Simulation summary

Nb3B4 (Immm), (010) surface, 6.6 Å film by r2SCAN+rVV10 → workfunction 4.52 eV [observed: Nb3B4 (Immm): work function 3.89 eV (298 K)]
NbPd14Zn (P4/mmm, #123), neutral Pd vacancy defect (Vac_Pd) (site 3 of 5), 32-atom cell by optB88-vdW → electronic DOS in a window of about ±0.4 eV centered on the Fermi energy 1.015 states/eV per atom
8H-ZnS (P6_3mc, #186), Mo-for-Zn substitution (Mo_Zn) (site 2 of 4), 1 in 24 by PBEsol → energy of substitution 3.57 eV
ordered Sr0.8Ca0.2O(110) (I4/m, #87), 22.6 Å film by r2SCAN (remark: doubtful: two programs disagree under PBEsol) → conduction band minimum below the vacuum level 0.80 eV